First-principles data

binary-encounter-Bethe (BEB) theory on Hartree-Fock orbitals with an ωB97M-V threshold gives gaseous Pt(CO)3(CNMe) (name: tricarbonyl(methyl isocyanide)platinum) (remark: not checked against measurements) a total ionisation cross section σ_ion for 70 eV electrons of 19.1 Å², a total ionisation cross section σ_ion for 100 eV electrons of 19.3 Å², a total ionisation cross section σ_ion for 200 eV electrons of 16.2 Å², a total ionisation cross section σ_ion for 500 eV electrons of 9.95 Å² and a total ionisation cross section σ_ion for 1000 eV electrons of 6.15 Å².
binary-encounter-Bethe (BEB) theory on Hartree-Fock orbitals with an ωB97M-V threshold gives gaseous SbCl3(PMe3) (name: trichloro(trimethylphosphine)antimony) (remark: not checked against measurements) a total ionisation cross section σ_ion for 70 eV electrons of 25.1 Å², a total ionisation cross section σ_ion for 100 eV electrons of 23.9 Å², a total ionisation cross section σ_ion for 200 eV electrons of 18.4 Å², a total ionisation cross section σ_ion for 500 eV electrons of 10.5 Å² and a total ionisation cross section σ_ion for 1000 eV electrons of 6.29 Å².
binary-encounter-Bethe (BEB) theory on G0W0 levels//ωB97X-D3(BJ) gives gaseous AsF (name: arsenic monofluoride) (remark: not checked against measurements) a total ionisation cross section σ_ion for 70 eV electrons of 4.84 Å², a total ionisation cross section σ_ion for 100 eV electrons of 4.74 Å², a total ionisation cross section σ_ion for 200 eV electrons of 3.83 Å², a total ionisation cross section σ_ion for 500 eV electrons of 2.30 Å² and a total ionisation cross section σ_ion for 1000 eV electrons of 1.41 Å².
binary-encounter-Bethe (BEB) theory on G0W0 levels//ωB97X-D3(BJ) gives gaseous CoO (name: cobalt monoxide) (remark: not checked against measurements) a total ionisation cross section σ_ion for 70 eV electrons of 5.71 Å², a total ionisation cross section σ_ion for 100 eV electrons of 5.91 Å², a total ionisation cross section σ_ion for 200 eV electrons of 5.36 Å², a total ionisation cross section σ_ion for 500 eV electrons of 3.62 Å² and a total ionisation cross section σ_ion for 1000 eV electrons of 2.34 Å².
binary-encounter-Bethe (BEB) theory on G0W0 levels//ωB97X-D3(BJ) gives gaseous Ph (name: phenyl radical) (remark: not checked against measurements) a total ionisation cross section σ_ion for 70 eV electrons of 13.7 Å², a total ionisation cross section σ_ion for 100 eV electrons of 13.3 Å², a total ionisation cross section σ_ion for 200 eV electrons of 10.4 Å², a total ionisation cross section σ_ion for 500 eV electrons of 6.09 Å² and a total ionisation cross section σ_ion for 1000 eV electrons of 3.68 Å².
binary-encounter-Bethe (BEB) theory on G0W0 levels//ωB97X-D3(BJ) gives gaseous Se(SH) (name: (sulfanyl)selenium) (remark: not checked against measurements) a total ionisation cross section σ_ion for 70 eV electrons of 8.71 Å², a total ionisation cross section σ_ion for 100 eV electrons of 8.02 Å², a total ionisation cross section σ_ion for 200 eV electrons of 5.87 Å², a total ionisation cross section σ_ion for 500 eV electrons of 3.23 Å² and a total ionisation cross section σ_ion for 1000 eV electrons of 1.91 Å².
binary-encounter-Bethe (BEB) theory on G0W0 levels//ωB97X-D3(BJ) gives gaseous MnI(CO)5 (name: pentacarbonyliodomanganese) (remark: not checked against measurements) a total ionisation cross section σ_ion for 70 eV electrons of 23.1 Å², a total ionisation cross section σ_ion for 100 eV electrons of 23.3 Å², a total ionisation cross section σ_ion for 200 eV electrons of 19.6 Å², a total ionisation cross section σ_ion for 500 eV electrons of 12.1 Å² and a total ionisation cross section σ_ion for 1000 eV electrons of 7.53 Å².
binary-encounter-Bethe (BEB) theory on G0W0 levels//ωB97X-D3(BJ) predicts that gaseous TeH(NiPr2) (name: (diisopropylamido)hydridotellurium) (remark: not checked against measurements) has a total ionisation cross section σ_ion for 70 eV electrons of 26.3 Å², a total ionisation cross section σ_ion for 100 eV electrons of 25.1 Å², a total ionisation cross section σ_ion for 200 eV electrons of 19.3 Å², a total ionisation cross section σ_ion for 500 eV electrons of 11.1 Å² and a total ionisation cross section σ_ion for 1000 eV electrons of 6.65 Å².